Relaxed structures from a DFT study of atomic F adsorbed on Si-terminated Mo3Si(110) precovered with 17.7 Si per nm²

They can include metastable forms and reference structures, such as a clean host or a free molecule. Learned potentials proposed many of the starting structures, and made any amorphous part.

A slab (FMo48Si48), relaxed in rev-vdW-DF2 with the first 32 atoms held:
97
Lattice="11.9807 0 0 -3.9936 11.2955 0 0 0 25" pbc="T T F"
Si 5.99 0 6
Si 9.984 1.412 6
Si 1.997 2.824 6
Si 5.99 4.236 6
Si -1.997 5.648 6
Si 1.997 7.06 6
Si 5.99 8.472 6
Si -1.997 9.884 6
Mo 0.499 0.706 6.865
Mo 3.494 0.706 6.865
Mo -0.499 3.53 6.865
Mo 8.486 3.53 6.865
Mo 4.493 6.354 6.865
Mo 7.488 6.354 6.865
Mo 0.499 9.178 6.865
Mo 3.494 9.178 6.865
Mo 7.987 0.706 7.729
Mo 5.99 2.118 7.729
Mo 3.994 3.53 7.729
Mo 1.997 4.942 7.729
Mo 0 6.354 7.729
Mo -1.997 7.766 7.729
Mo 7.987 9.178 7.729
Mo 5.99 10.589 7.729
Mo 1.498 2.118 8.594
Mo 10.483 2.118 8.594
Mo 6.489 4.942 8.594
Mo 9.485 4.942 8.594
Mo 2.496 7.766 8.594
Mo 5.491 7.766 8.594
Mo -1.498 10.589 8.594
Mo 1.498 10.589 8.594
Si 3.991 9.858 9.446
Si 0.004 0.011 9.466
Si 3.973 1.401 9.458
Si 8.001 2.847 9.465
Si -0.006 4.229 9.454
Si 4.012 5.654 9.458
Si 7.968 7.036 9.469
Si 0.007 8.491 9.456
Mo 9.463 0.656 10.293
Mo 6.53 0.753 10.278
Mo 5.463 3.473 10.286
Mo 2.529 3.577 10.303
Mo 1.467 6.298 10.286
Mo -1.461 6.416 10.291
Mo -2.56 9.127 10.281
Mo 6.52 9.208 10.316
Mo 1.977 0.702 11.203
Mo 0.006 2.145 11.18
Mo 10.007 3.561 11.17
Mo 8.002 4.952 11.217
Mo 5.992 6.34 11.226
Mo 3.979 7.725 11.182
Mo 2.002 9.185 11.155
Mo 0.016 10.615 11.166
Mo -0.452 7.86 12.114
Mo 4.447 10.441 12.106
Mo 4.412 2.042 12.17
Mo 7.589 2.147 12.169
Mo 0.479 4.889 12.193
Mo 3.539 5.016 12.17
Mo 8.409 7.733 12.195
Mo 7.525 10.68 12.239
Si -2.013 9.772 12.598
Si 6.091 0.122 12.706
Si 9.932 1.287 12.724
Si 5.911 4.085 12.713
Si -1.912 5.786 12.668
Si 1.877 7.034 12.665
Si 2.01 2.927 12.752
Si 6.039 8.501 12.751
Si 0.82 9.587 13.473
Si 3.232 0.432 13.608
Si 0.561 1.145 13.639
Si -0.898 3.191 13.58
Si 7.279 5.854 13.601
Si 3.291 8.85 13.578
Si 8.696 3.778 13.67
Si 4.834 6.525 13.671
Si 8.065 0.583 14.333
Si 5.964 2.118 14.349
Si 3.864 3.546 14.39
Si 2.229 5.434 14.399
Si 8.357 9.586 14.402
Si 5.918 10.403 14.365
Si -1.549 6.316 14.913
Si -0.116 8.14 15.041
Si 0.208 4.515 15.141
Si 8.14 7.376 15.139
Si 1.766 2.488 15.307
Si 6.014 4.368 15.331
Si -1.434 10.127 15.273
Si 1.958 11.148 15.293
Si 5.676 8.105 15.358
Si 2.31 7.684 15.47
F -1.464 10.761 16.766

A slab (FMo48Si48), relaxed in rev-vdW-DF2 with the first 32 atoms held:
97
Lattice="11.9807 0 0 -3.9936 11.2955 0 0 0 25" pbc="T T F"
Si 5.99 0 6
Si 9.984 1.412 6
Si 1.997 2.824 6
Si 5.99 4.236 6
Si -1.997 5.648 6
Si 1.997 7.06 6
Si 5.99 8.472 6
Si -1.997 9.884 6
Mo 0.499 0.706 6.865
Mo 3.494 0.706 6.865
Mo -0.499 3.53 6.865
Mo 8.486 3.53 6.865
Mo 4.493 6.354 6.865
Mo 7.488 6.354 6.865
Mo 0.499 9.178 6.865
Mo 3.494 9.178 6.865
Mo 7.987 0.706 7.729
Mo 5.99 2.118 7.729
Mo 3.994 3.53 7.729
Mo 1.997 4.942 7.729
Mo 0 6.354 7.729
Mo -1.997 7.766 7.729
Mo 7.987 9.178 7.729
Mo 5.99 10.589 7.729
Mo 1.498 2.118 8.594
Mo 10.483 2.118 8.594
Mo 6.489 4.942 8.594
Mo 9.485 4.942 8.594
Mo 2.496 7.766 8.594
Mo 5.491 7.766 8.594
Mo -1.498 10.589 8.594
Mo 1.498 10.589 8.594
Si 0.015 0.013 9.438
Si -0.007 4.231 9.446
Si 3.976 1.399 9.46
Si 7.997 2.853 9.457
Si 4.005 5.66 9.468
Si 7.98 7.041 9.456
Si 0.01 8.485 9.454
Si 3.985 9.861 9.456
Mo 9.459 0.66 10.283
Mo 6.521 0.75 10.277
Mo 5.46 3.481 10.289
Mo 2.528 3.581 10.31
Mo 1.467 6.301 10.298
Mo -1.442 6.419 10.298
Mo -2.523 9.13 10.314
Mo 6.516 9.225 10.288
Mo 1.986 0.692 11.18
Mo 0.016 2.14 11.15
Mo 10.004 3.537 11.165
Mo 7.993 4.963 11.21
Mo 5.993 6.352 11.206
Mo 3.971 7.752 11.21
Mo 1.975 9.182 11.158
Mo -0.014 10.588 11.197
Mo 7.573 2.18 12.118
Mo 8.425 7.756 12.13
Mo 4.465 10.452 12.116
Mo 7.6 10.689 12.08
Mo 4.407 2.066 12.154
Mo 0.501 4.847 12.176
Mo 3.558 5.027 12.183
Mo -0.481 7.846 12.179
Si -1.921 5.727 12.635
Si 6.125 0.132 12.711
Si 9.941 1.226 12.732
Si 2.017 2.857 12.744
Si 5.927 4.112 12.721
Si 1.873 7.017 12.704
Si 6.083 8.567 12.694
Si -2.03 9.795 12.795
Si 0.832 9.594 13.52
Si 3.336 0.404 13.601
Si 0.447 1.139 13.625
Si -0.947 3.193 13.576
Si 7.241 5.932 13.645
Si 3.28 8.864 13.619
Si 8.655 3.816 13.664
Si 4.822 6.563 13.699
Si 8.175 0.572 14.341
Si 6.073 2.117 14.319
Si 2.147 5.214 14.336
Si 3.924 3.511 14.391
Si 7.976 9.644 14.401
Si 5.488 9.851 14.657
Si -1.362 6.496 14.759
Si 8.451 7.404 15.06
Si 0.093 4.498 15.184
Si 2.081 7.455 15.25
Si 1.765 2.437 15.3
Si 6.053 4.344 15.344
Si -0.186 8.415 15.254
Si -1.757 10.445 15.343
Si 1.984 11.16 15.266
Si 4.406 7.87 15.714
F 7.809 7.271 16.557

A slab (FMo48Si48), relaxed in rev-vdW-DF2 with the first 32 atoms held:
97
Lattice="11.9807 0 0 -3.9936 11.2955 0 0 0 25" pbc="T T F"
Si 5.99 0 6
Si 9.984 1.412 6
Si 1.997 2.824 6
Si 5.99 4.236 6
Si -1.997 5.648 6
Si 1.997 7.06 6
Si 5.99 8.472 6
Si -1.997 9.884 6
Mo 0.499 0.706 6.865
Mo 3.494 0.706 6.865
Mo -0.499 3.53 6.865
Mo 8.486 3.53 6.865
Mo 4.493 6.354 6.865
Mo 7.488 6.354 6.865
Mo 0.499 9.178 6.865
Mo 3.494 9.178 6.865
Mo 7.987 0.706 7.729
Mo 5.99 2.118 7.729
Mo 3.994 3.53 7.729
Mo 1.997 4.942 7.729
Mo 0 6.354 7.729
Mo -1.997 7.766 7.729
Mo 7.987 9.178 7.729
Mo 5.99 10.589 7.729
Mo 1.498 2.118 8.594
Mo 10.483 2.118 8.594
Mo 6.489 4.942 8.594
Mo 9.485 4.942 8.594
Mo 2.496 7.766 8.594
Mo 5.491 7.766 8.594
Mo -1.498 10.589 8.594
Mo 1.498 10.589 8.594
Si 0.005 8.485 9.441
Si 3.99 9.859 9.444
Si 0.004 0.01 9.467
Si 3.975 1.399 9.46
Si 8 2.844 9.472
Si -0.004 4.229 9.459
Si 4.008 5.654 9.458
Si 7.97 7.041 9.475
Mo 9.458 0.656 10.295
Mo 6.531 0.75 10.289
Mo 5.463 3.474 10.287
Mo 2.529 3.573 10.301
Mo 1.465 6.303 10.282
Mo -1.481 6.391 10.301
Mo -2.547 9.133 10.284
Mo 6.518 9.209 10.313
Mo 2 9.187 11.145
Mo 1.97 0.694 11.206
Mo 0 2.138 11.175
Mo 10.002 3.573 11.18
Mo 8.013 4.953 11.218
Mo 5.994 6.339 11.219
Mo 3.981 7.727 11.181
Mo 0.006 10.608 11.162
Mo -0.44 7.862 12.046
Mo 4.438 10.436 12.107
Mo 4.41 2.043 12.168
Mo 7.585 2.143 12.183
Mo 0.46 4.889 12.17
Mo 3.535 5.028 12.161
Mo 8.436 7.728 12.177
Mo 7.529 10.678 12.213
Si 6.077 0.105 12.716
Si 9.93 1.273 12.728
Si 2.01 2.939 12.741
Si 5.906 4.093 12.715
Si 1.857 7.046 12.673
Si -1.976 9.753 12.671
Si -1.846 5.872 12.843
Si 6.066 8.503 12.751
Si 0.761 9.591 13.507
Si 3.227 0.439 13.595
Si 0.604 1.13 13.627
Si -0.888 3.175 13.554
Si 7.276 5.876 13.567
Si 3.292 8.834 13.584
Si 8.709 3.818 13.657
Si 4.816 6.558 13.661
Si 8.063 0.572 14.336
Si 5.978 2.126 14.364
Si 3.856 3.513 14.392
Si 2.263 5.433 14.385
Si 8.414 9.714 14.444
Si 5.922 10.397 14.353
Si -0.327 7.975 14.774
Si 0.197 4.584 15.03
Si 8.165 7.465 15.015
Si 1.709 2.552 15.313
Si 6.008 4.392 15.316
Si 5.735 8.101 15.342
Si 1.941 11.147 15.3
Si -1.73 6.17 15.418
Si 2.092 7.709 15.376
Si -1.318 10.218 15.4
F -1.956 5.8 16.992
